The neutral Va_Al defect (next to 8 Al and 4 Mo) in Al₁₀CuNiMo₄ (Pmmm, No. 47) (periodic cell with 32 atoms) was studied in HISS, where its mean density of states in a window of roughly ±0.4 eV centred on E_F equals 0.342 states/eV per atom, its spin polarisation near the Fermi level equals -33.06 %, its total spin magnetic moment of the cell equals 3.456 μB and its largest on-site spin moment equals 1.030 μB.
The (11-20) surface of Ca2Cu3 (P-3m1) (8.2 Å film) was studied in r2SCAN+rVV10, where its mean density of states in a window of roughly ±0.2 eV centred on E_F equals 0.541 states/eV per atom.
Within DFT-HSE06, the (110) surface of Mg2Rh (Cmcm) (12.4 Å film) is found to have a computed bandgap energy of 0.00 eV.
ZnRhLi (Pm, No. 6) was studied in DFT (LDA), where its computed bandgap energy equals 0.00 eV.
Within DFT-r2SCAN, the neutral Va_Te defect (site 1 of 3) in Hg₆SeTe₅ (P2, No. 3) (periodic cell with 24 atoms) is found to have an average displacement of first-nearest-neighbor atoms away from the defect site of -0.330 Å and a maximum host-atom displacement of 1.799 Å.
NaBGeO₄ (I4̄, No. 82) was studied in DFT-PBEsol, where its electron band mass equals 0.52 m0.
Within TASK, the neutral Va_O defect in ZrSnO₃ (R3̄, No. 148) (periodic cell with 40 atoms) (remark: doubtful) is found to have a computed largest E_g near the Fermi energy of 1.613 eV.
Mo substituting for Ta in ScGe2TaO8 (I-4) (1 in 4) was studied in SOGGA (remark: doubtful: it includes the strain energy of another functional's geometry), where its substitutional energy equals 4.16 eV.
The neutral Fe_Sn defect in Sn₂Al₃FeY₃ (P6̄2m, No. 189) (periodic cell with 27 atoms) was studied in DFT-r2SCAN, where its mean density of states in a window of roughly ±0.4 eV centred on E_F equals 0.499 states/eV per atom, its spin polarisation near the Fermi level equals -16.75 %, its total spin magnetic moment of the cell equals 7.012 μB and its largest on-site spin moment equals 2.558 μB.
Within PET-OMat-S (machine-learned potential), Co₅Rh₃Ru₄ (P3m1, No. 156) is found to have an arithmetic mean of the Voigt and Reuss shear moduli of 118.8 GPa, a Young's modulus (Voigt–Reuss–Hill average) of 301.5 GPa, a c11 of 394.4 GPa, a c12 of 136.1 GPa, a c13 of 121.0 GPa and a c33 of 408.7 GPa.
ordered In₀.₇₅Ga₀.₂₅Se (P1, No. 1) was studied in HSE06+D3(BJ), where its computed largest E_g near the Fermi energy equals 1.256 eV and its computed occupied-unoccupied gap equals 1.256 eV.
Within DFT-HSE06, an AuTaHf₂(110) slab (P4/mmm, No. 123) (4.7 Å thick) is found to have a computed bandgap energy of 0.00 eV.
Within DFT-PBEsol, an Al₃AgSc₃Ge₂(101̄0) slab (P6̄2m, No. 189) (17.5 Å thick) is found to have an electron work function of 3.34 eV.
Within DFT (LDA), Sb substituting for Bi (next to 4 Se and 2 Te) in Bi3TeSe3 (P21/m) (1 in 12) is found to have a mean density of states in a window of roughly ±0.4 eV centred on E_F of 0.308 states/eV per atom.
a Fe₄ZrSi₂(001) slab (P4₂/mnm, No. 136) (5.5 Å thick) was studied in DFT-r2SCAN, where its electron work function equals 4.47 eV.
Within mBEEF, Fe₃MnNi₄ (I4/mmm, No. 139) (remark: doubtful: it includes the strain energy of another functional's geometry) is found to have an E_form of -0.10 eV per atom.
Within r2SCAN+SOC, a Cu₅Pt₄(001) slab (I4/mmm, No. 139) (5.7 Å thick) is found to have a mean density of states in a window of roughly ±0.2 eV centred on E_F of 0.884 states/eV per atom.
Within DFT (LDA), a CrMo₃(110) slab (P4/mmm, No. 123) (8.7 Å thick) is found to have an electron work function of 4.85 eV.
The Hf_Zr defect (site 2 of 3) in Ta₄Zr₃C₇ (Cm, No. 8) (substituted fraction x = 1/9) was studied in BEEF-vdW, where its mean density of states in a window of roughly ±0.4 eV centred on E_F equals 0.276 states/eV per atom.
The Bi_Se defect (next to 4 Cu) in ordered Cu₂Te₀.₅Se₂.₅ (Pmmn, No. 59) (substituted fraction x = 1/20) was studied in DFT-r2SCAN, where its a equals 7.675 Å, its unit-cell edge length b equals 8.356 Å, its cell length c equals 6.634 Å, its average bond length at the dopant site (4 nearest neighbors) equals 2.677 Å and its change in average atomic volume equals 1.472 %.
The (010) surface of GaAlSSe2 (Cc) (11.5 Å film) was studied in HSE12s+SOC, where its E_vac − E_CBM equals 3.60 eV.
Within DFT-r2SCAN, the Cd_W defect (14-fold site) in W (Pm3̄n, No. 223) (substituted fraction x = 1/32) is found to have an a of 5.062 Å, an average bond length at the dopant site (14 nearest neighbors) of 2.958 Å and a change in average atomic volume of 0.450 %.
Within MACE-MPA-0 (machine-learned potential), Cu₃TiHf (P4/nmm, No. 129) is found to have an arithmetic mean of the Voigt and Reuss shear moduli of 45.59 GPa, a Young's modulus (Voigt–Reuss–Hill average) of 122.4 GPa, a c11 of 152.1 GPa, a c12 of 117.3 GPa, a c13 of 112.6 GPa and a c33 of 182.1 GPa.
Within r2SCAN+rVV10, Al₆NiCu₃ (Amm2, No. 38) is found to have a mean density of states in a window of roughly ±0.4 eV centred on E_F of 0.359 states/eV per atom.